Simulation summary

Al6AsSb5 in #156 by HSE (remark: doubtful: it includes the strain energy of another functional's geometry) -> ΔHf -0.33 eV atom⁻¹
ordered K0.5Na0.5CaClBr2 in #38 by DFT-LDA (remark: doubtful: it includes the strain energy of another functional's geometry) -> ΔHf -2.24 eV atom⁻¹